DFT results

When a pair made of an interstitial N atom and a substitutional Ta impurity at the Hf site (N_i–Ta_Hf) in monoclinic HfO2 (charge +1, spin 1/2, about C1 symmetry, nucleus: O with 1 N at 1.34 Å, 1 Ta at 2.03 Å and 2 Hf at 2.53 to 2.73 Å, part of the defect, 1.34 Å from the atom with the most spin) is calculated with PBEsol on HSE06 geometries (remark: this charge is never the stable one), the isotropic ¹⁷O hyperfine coupling a is -14.9 MHz, the axial ¹⁷O hyperfine coupling b (A∥ = a + 2b) is -57.8 MHz, the quadrupole coupling eQVzz/h of ¹⁷O is -8.17 MHz and the net spin on the atom (in its Voronoi cell) is 0.323 electrons.